DFT results

MgHg2Zn2Te5 (R3m), R3m order with 36% unlike pairs | r²SCAN | volume per atom: 32 Å³/atom
AgSnSb (P3m1) | PBEsol+SOC | density of electronic states g(E) within roughly 0.2 eV on either side of the Fermi level: 0.440 states/eV per atom | Fermi velocity averaged over the Fermi surface: 8.513 10⁵ m/s
Ta2Si (I4/mcm), +1.6% uniaxial strain along [100] | HISS | density of electronic states g(E) within roughly 0.2 eV on either side of the Fermi level: 0.341 states/eV per atom | energy difference ΔE with respect to the unstrained lattice: 3.101 meV per atom | uniaxial stress σ (positive in tension): 4.130 GPa
Y3NiAl3Ge2 (P-62m) | r²SCAN | density of electronic states g(E) within roughly 0.2 eV on either side of the Fermi level: 0.466 states/eV per atom
Ir3Ni (R-3m) | MACE-MPA-0 (machine-learned potential) | volume per atom: 14 Å³/atom
Hf4Fe4Cu2Rh2AlIn3 (Fmm2), (001) biaxial strain, ε = -1% | PBEsol | net spin moment: 0.0 μB/atom
CMn2 (P-3m1) | PBEsol | B0: 196 GPa
C7BrF4N (Pna2_1), 2 GPa | HSE06+D3 | theoretical band gap Eg: 4.2 eV
Ti3Nb4N7 (R-3m), at 1.5 GPa | PBEsol | density of electronic states g(E) within roughly 0.4 eV on either side of the Fermi level: 0.439 states/eV per atom
Cu2HgSiSTe3 (Cm) | HSE06 | electron effective mass m*: 0.19 m_e
MoRu8 (I4/mmm) | PET-OMat-S (machine-learned potential) | enthalpy of formation: 0.1 eV atom⁻¹
PbNbO3 (Pm-3m), using the PbTiO3 cell parameters | HSE06 | density of electronic states g(E) within roughly 0.2 eV on either side of the Fermi level: 0.284 states/eV per atom
ZnHg2Te3 (Cmc21), on the lattice of CdHg2Te3 | HSE06 | theoretical band gap Eg: 0.4 eV
KVHFBr2 (Pmmm) | optB88-vdW (remark: doubtful: it includes the strain energy of another functional's geometry) | enthalpy of formation: -1.6 eV atom⁻¹
RbLiCdSe2 (I-4m2) | HSE06 | theoretical direct band gap: 2.513 eV
Zr4NO (I41md), -1% uniaxial strain along [001] | r²SCAN | unit cell dimension a: 7.667 angstrom | length of lattice vector c: 6.526 angstrom | ρ: 6.838 g/cm3 | average distance from each atom to its closest neighbor: 2.245 angstrom | shortest center-to-vertex distance in the N coordination polyhedron: 2.242 angstrom | longest N bond length in the first coordination shell: 2.267 angstrom